Simulation summary

Crystal, Symmetry, Method, Ta 5d electron count per atom (filled states), Occupied Ta 5d band centre relative to EF [eV], Nb 4d electron count per atom (filled states), Occupied Nb 4d band centre relative to EF [eV], Rh 4d electron count per atom (filled states), Occupied Rh 4d band centre relative to EF [eV]
Ta2NbRh, Ama2, r2SCAN, 3.9, -2.40, 4.3, -2.38, 8.1, -3.36